Calculated properties

Formula	Symmetry	System	Method	Remark	Result
the reaction Al(CH3)2Cl* → Al(CH3)2* + Cl* on Al/Ir-terminated IrAl(110) precovered with 2.9 PF3 per nm²	-	1.02 nm² cell	rev-vdW-DF2	this method missed its lab check on clean surfaces' barriers; no saddle was found on the path; the clean surface's value is doubtful	energy of the proposed path's top less that on the clean surface, both relative to the gas 0.17 eV
gaseous FeCp2	-	name: bis(cyclopentadienyl)iron	binary-encounter-Bethe (BEB) theory on Hartree-Fock orbitals with an ωB97M-V threshold	not checked against measurements; its ionization threshold is unsure	electron-impact ionization rate coefficient (Maxwellian electrons, kT = 2 eV) 1.4e-15 m³/s; electron-impact ionization rate coefficient (Maxwellian electrons, kT = 3 eV) 8e-15 m³/s; electron-impact ionization rate coefficient (Maxwellian electrons, kT = 5 eV) 4.1e-14 m³/s; electron-impact ionization rate coefficient (Maxwellian electrons, kT = 10 eV) 1.8e-13 m³/s
gas-phase reaction CH2CHNCCH2 → CH2CNH + C2H2	-	-	r2SCAN-D4//PBE0-D3(BJ)	not checked against measurements	reaction enthalpy at 298 K 159.8 kJ/mol
beta-gallia	#12	complex of a titanium-on-gallium substitution and a zinc-on-gallium substitution, charge +1, spin 1/2, on the Ga site with 4 O at a mean 1.84 Å and the Ga site with 6 O at a mean 2.00 Å, about C1 symmetry, nucleus: Ga with 6 O at 1.93 to 2.07 Å, 2.04 Å from the atom with the most spin	r2SCAN on HSE06 geometries	the isotropic part lacks core polarization; in a test radical the isotropic part was over 25% off the all-electron value	isotropic ⁶⁹Ga hyperfine coupling a -48.5 MHz; axial ⁶⁹Ga hyperfine coupling b (A∥ = a + 2b) -0.39 MHz
reaction Ru(EtCp)(dmpd)* → Ru(dmpd)* + (EtCp)* on Ru(10-15) precovered with 11.8 H per nm²	-	1.69 nm² cell, dmpd: 2,4-dimethylpentadienyl	RPBE//rev-vdW-DF2	the barrier may be far too high, as the path may not begin at the reactant's lowest pose; DFT didn't follow the whole path	energy of the transition state relative to the gas-phase reactant 2.02 eV
a 3-layer stack of H-MoTe2 in AbA BcB CbC stacking	-	sites lettered from the bottom, anions in capitals	rev-vdW-DF2	not checked against measurements; sensitive to the choice of valence shells	interlayer binding energy (per interface) 23.38 meV/Å²
Ru2Al3	I4/mmm	antisite disorder, long-range order parameter 0.50, where 1 is ordered and 0 random, begun with parallel moments, atoms at rest, averaged over directions, two spin channels in parallel	PBEsol + Kubo-Greenwood	not checked against measurements; spin mixing could raise it; a cell changed shape, which a film might not allow; relaxed without spin	residual resistivity 238 μΩ cm
HfO<sub>2</sub>(-111) (monoclinic, clean surface)	-	ordered monolayer of the phosphonic acid C6H2F5O3P (R-PO(OH)2 → RPO3H* + H*, R = pentafluorophenyl, H* on a surface anion), 3.44 molecules per nm², 3 per cell	rev-vdW-DF2	this kind of calculation missed its lab check; such tilts were far too large	mean tilt of the tails from the surface normal 24.3 degrees
rhombohedral Sb2Te3	R-3m	Ag on Sb's site, with the pure elements as reservoirs	rev-vdW-DF2 with HSE06 band edges	an unsure finite-size correction; not checked against measurements	formation energy with Fermi level in mid gap 0.05 eV; most stable charge with Fermi level in mid gap -2 e
4H-carborundum	-	complex of a gallium-on-silicon substitution and a phosphorus-on-silicon substitution, 4H polytype, charge 0, Cs symmetry	HSE06 at r2SCAN's lattice	-	mean distance from P to 4 C neighbours (for the defect's P) 1.813 Å
gaseous GeHBr2	-	name: dibromogermyl radical	binary-encounter-Bethe (BEB) theory on G0W0 levels//ωB97X-D3(BJ)	not checked against measurements	electron-impact ionization rate coefficient (Maxwellian electrons, kT = 2 eV) 4.7e-16 m³/s; electron-impact ionization rate coefficient (Maxwellian electrons, kT = 3 eV) 3.7e-15 m³/s; electron-impact ionization rate coefficient (Maxwellian electrons, kT = 5 eV) 2.3e-14 m³/s; electron-impact ionization rate coefficient (Maxwellian electrons, kT = 10 eV) 1.1e-13 m³/s
adsorbed Ag monomer on the half-monolayer (2×1) phase of O on W(110) (O in threefold hollow sites)	-	unreacted with the surface	RPBE	the same calculation in r2SCAN+rVV10 missed its lab check	binding energy against the free atom (positive if bound) 1.62 eV
w-aluminium nitride	-	cobalt-on-aluminum substitution, charge -1, spin 3/2, about C3v symmetry, nucleus: Al with 4 N at 1.84 to 1.91 Å, 3.11 Å from the atom with the most spin, mean of 6 alike	DD-PBE0 on HSE06 geometries	-	quadrupole coupling eQVzz/h of ²⁷Al -4.67 MHz; net spin on the atom (in its Voronoi cell) 0.006 electrons
LaF3(0001)	-	ligand transfer F* + AlCl(CH3)2 → Cl* + AlF(CH3)2, which hands Cl to a top La atom (originally bonded to 9 F; already with 2 Cl in place of as many F), 1.33 nm² cell	r2SCAN+rVV10	this method missed its lab check on barriers; a higher saddle may lie on the way; a lower path may exist; a more strongly bound state lies off this path; the saddle may be that of another motion	overall barrier (largest rise from any state to a later one, desorption included) 2.00 eV
vacant O site near the interface of SiO<sub>2</sub> on both polar faces of Al<sub>0.25</sub>Ga<sub>0.75</sub>N	-	1.4 Å into the amorphous SiO2 from interface 2, the N face, (000-1), of Al0.25Ga0.75N against SiO2, at a site bonded to 2 Si	TASK	one site in one model; not converged with the cell's size; the same calculation in HSE06 missed its lab check	transition level above valence band of Al0.25Ga0.75N (+2/0) 1.67 eV
ZrO2	Pca21	interstitial Si	HSE06	-	distance from the Si atom to its nearest neighbour, Zr (charge -4) 2.44 Å
a single Cu adatom on bare anatase TiO2(101)	-	-	r2SCAN+rVV10	this method missed its lab check on barriers	hopping diffusion barrier in the easiest direction 1.145 eV
H<sub>3</sub>O⁺-mediated Ta–O bond hydrolysis in TaO(OH)<sub>2</sub>–OTaO(OH)<sub>2</sub> (Ta<sub>2</sub>O<sub>5</sub> cluster model) in aqueous solution	-	6 further explicit waters, etchant at 1 mol/L, hydrolysis	PBE0-D3(BJ)/SMD//B3LYP-D4	this method missed its lab check; the metal has fewer neighbors than in many solids, so may react far more easily than its film; the metal may hold too few waters; ωB97M-V's barriers on metals are below measured ones; forms with a further bridge, which can be much lower, were left out	Gibbs energy barrier at 25 °C (largest rise from the reactants or any minimum reached first) 60.1 kJ/mol; log10 of the Eyring rate per bond in s⁻¹ (25 °C, 1 mol/L of etchant) 2.3
a-InZnO (In:Zn = 1:2)	-	H atom (neighbours Zn at 1.61 Å (which has 3 O), Zn at 1.79 Å (4 O); nearest O at 2.53 and 2.61 Å) at interstitial H (charge -1; as H on metal; nearest metals Zn at 1.6 Å, Zn at 1.8 Å, Zn at 2.5 Å, In at 2.9 Å and Zn at 3.3 Å)	LAK on r2SCAN geometries	such values missed their lab check, which had only other elements; a learned potential made the glass; usually not the lowest form at this charge	quadrupole coupling C_Q of ²H 0.075 MHz; field-gradient asymmetry η 0.15
a free-standing (111) film of 6 cation layers cut from polar orthorhombic (Pca21) ZrO2	-	polar axis c, with 1 × (OH⁻ added on the positive face and H⁺ added on the negative face), doped with 1 Al for Zr and 1 interstitial H per 46 Å² cell, dopants in the outermost cation layer at the polarization's positive face	r2SCAN on r2SCAN+rVV10 geometries	the same calculation in r2SCAN+rVV10 missed its lab check	segregation energy from the film's middle (negative if favorable) -1.201 eV per Al
first transition state in the aqueous cleavage of the Si-O bond of Si(NH2)2(OH)-OSiH3 (a cluster model of silicon oxynitride) by H2F3⁻	-	3 further explicit waters, etchant at 1 mol/L, associative path; at this point: Si-F forms	ωB97M-V/SMD//B3LYP-D4	-	Si-O Wiberg bond order (bond to the leaving group) 0.70; intrinsic atomic orbital charge on the central Si 1.86 e; intrinsic atomic orbital charge on the leaving O -1.03 e; Si-F Wiberg bond order (forming bond) 0.14
bare InP(110)	-	recoil ejection of P from the surface, kick along the outward normal to the P atom, which has 3 P-In bonds to the surface and lies 0.01 Å below the highest atom, 1.47 nm² cell at 0 K, one trajectory after a recoil of 6.791 eV	r2SCAN molecular dynamics	-	gain in potential energy (at 100.95 fs) 5.24 eV
amorphous In-Ga-Zn oxide (In:Ga:Zn = 1:3:6)	-	O atom (bonded to 1 In, 1 Ga and 1 Zn; 3.81 Å from the defect) at an O vacancy (charge 0; the missing O was bonded to 3 In and 1 Zn; nearest metals In at 2.0 Å, Zn at 2.4 Å, In at 2.5 Å, In at 2.5 Å and In at 3.0 Å)	HSE06 on r2SCAN geometries	such values missed their lab check; a learned potential made the glass; it may ionize in a larger cell	quadrupole coupling C_Q of ¹⁷O 4.71 MHz
hydroxylated bixbyite In2O3(111), with 3.4 bridging OH per nm²	-	reaction O-InMe2* + N2O → O-InMe(OMe)* + N2 (oxidant's insertion; following O-H* + InMe3 → O-InMe2* + CH4; the grafted In is bonded to one O and one OH of the surface), 1.78 nm² cell	RPBE//r2SCAN+rVV10	not checked against measurements	adsorption energy before reaction (negative if bound) 0.24 eV; reaction energy (from the separated reactants to the separated products) -2.27 eV; reaction energy (from the separated reactants to the adsorbed products, before desorption) -2.15 eV; desorption energy of the gaseous product -0.11 eV